First-principles data

TaWReC2N (Pmm2), no spin
functional: r²SCAN
volume per atom: 10.4 Å³ per atom

Be2SnSiAs4 (No. 7)
functional: r²SCAN
net magnetic moment μ: 0.00 μB per atom